| compound | space group | case | theory | remark | result |
|---|---|---|---|---|---|
| Ta2WTe3S3 | Cm | - | rev-vdW-DF2 | doubtful: the cell and its end members may not have kept one structure | energy of mixing from Ta2WTe6 and Ta2WS6 in the C2/m structure 1.395 meV/atom |
| LiLa2FeO6 | R-3 | Rh substituting for Fe, 1 in 4 | r2SCANh | not the ground state; doubtful | calculated widest gap near the Fermi level 1.111 eV |
| UIr2Si2 | P4/nmm | - | PBEsol | not the ground state | magnetic moment 0.21 μB/atom |
| Hf6Zr2Mn | P-62m | - | r2SCAN+SOC | - | density of states within about 0.4 eV of the Fermi level 1.077 states/eV per atom |
| CrFe2Ni5 | I4/mmm | neutral Fe-on-Ni antisite (next to 4 Fe and 8 Ni), 32-atom cell | PBEsol | doubtful | mean outward shift of the defect site's first shell of neighbours 0.005 Å; largest shift of a host atom 0.007 Å |
| RbKSb2S4 | C2 | S_{i}⁰ center, vs. pure elements, 32 atoms/cell | HSE06 | doubtful: it includes the strain energy of another functional's geometry | formation energy 0.84 eV |
| W3Te4 | R-3 | - | PET-OMat-S (machine-learned potential) | - | formation energy -0.06 eV/atom |
| Sr2AgGe2 | C2/m | V_{Ag}⁰ center, supercell size: 30 atoms | r²SCAN | - | density of states within about 0.4 eV of the Fermi level 0.423 states/eV per atom |
| Mg2Al3B10 | P6/mmm | - | r2SCAN+D4 | - | density of states within about 0.4 eV of the Fermi level 0.086 states/eV per atom |
| FeCo2 | P4/mmm | V_{Fe}⁰ center, Co-rich case, periodic cell with 24 atoms | PBEsol | - | formation energy 1.76 eV |
| SrCaTe4 | P4/nbm | (100) surface, 3.4 Å film | LDA | - | ionization potential 4.70 eV |
| W2TiMoTe8 | P1 | - | r²SCAN | - | density of states within about 0.4 eV of the Fermi level 0.437 states/eV per atom |
| Pb2CdSTe2 | P-3m1 | (11-20) face, 6.5 Å thin film | r²SCAN | - | ionization potential 4.72 eV |
| Nb2Cr3Si | P63/mmc | Ge_{Si} center, 1/6 substitution | r²SCAN | - | lattice constant a 4.835 Å; lattice constant c 8.141 Å; mean distance from the doped site to its 6 nearest neighbours 2.514 Å; change in volume per atom 0.389 % |
| ilmenite-type ZnSnO3 | R-3 | Ca_{Zn} center, 1/8 substitution | HSE06 | - | lattice constant a 5.321 Å; lattice constant c 14.28 Å; mean distance from the doped site to its 6 nearest neighbours 2.289 Å; change in volume per atom 2.193 % |
| CaZn | P63/mmc | Mg_{Zn} center (site 2 of 2), 1/16 substitution | HSE06 | - | substitution energy 0.67 eV |
| ZnWO4 | P2/c | - | sX-LDA | - | calculated widest gap near the Fermi level 4.211 eV; calculated gap between filled and empty levels 4.211 eV |
| Nb5Al3 | I4/mcm | (1 0 1) face, 4.5 Å thin film | PBEsol | - | surface energy 2.17 J/m2 |
| CaPtAl | P4/nmm | (1 0 0) face, 4.2 Å thin film | HSE06 | doubtful: it includes the strain energy of another functional's geometry | surface energy 0.98 J/m2 |
| BiInSb2Se6 | Cm | two-dimensional (2D) nanosheet, 1L | HSEsol | - | calculated band gap 1.16 eV |
| TiIrCoSi | F-43m | - | HSE06 | not the ground state | largest spin moment on one atom 1.807 μB |
| rock-salt MnN | - | Ru_{Mn} center, 1/16 substitution | PBEsol | not the ground state | substitution energy 2.27 eV |
| BaCuAs | P213 | V_{Cu}⁰ center, vs. pure elements, 24 atoms/cell | WC | doubtful: it includes the strain energy of another functional's geometry | formation energy 0.62 eV |
| Hf4MoIr3 | Fmmm | - | r²SCAN | doubtful: the k-mesh, or the interpolation on it, may be too coarse | lattice constant a 6.592 Å; lattice constant b 6.552 Å |
| Pt6Ni5Al | C2/m | (1 0 0) face, 12.9 Å thin film | PBEsol | - | density of states within about 0.2 eV of the Fermi level 1.356 states/eV per atom; spin polarisation near the Fermi level -46.27 %; largest spin moment on one atom 0.648 μB |
| NbCoTe2 | Cmce | two-dimensional (2D) nanosheet, 1L | rVV10 | - | cleavage energy 0.50 J/m2 |
| YMn4Al8 | I4/mmm | Fe_{Mn} center, 25% Fe doping | HSE06 | - | density of states within about 0.4 eV of the Fermi level 0.337 states/eV per atom; spin polarisation near the Fermi level -36.15 %; net spin moment of the cell 12.67 μB; largest spin moment on one atom 3.843 μB |
| SrMg6Zn4 | P-6m2 | - | r²SCAN | - | lattice constant a 7.722 Å; lattice constant c 4.503 Å |
| Ru4PdSi5 | P4/mmm | - | r²SCAN | - | calculated band gap 0.00 eV |
| Y8ZnP3Te4 | R-3m | neutral P interstitial, 32-atom cell, from the pure elements | r2SCAN+SOC | doubtful: it includes the strain energy of another functional's geometry | formation energy -1.05 eV |
| WIrRh | P21/m | (0 1 0) face, 10.8 Å thin film | r²SCAN | - | density of states within about 0.2 eV of the Fermi level 0.955 states/eV per atom |
| NiSe | P42/mnm | (1 1 0) face, 9.1 Å thin film | LDA | - | work function 5.02 eV |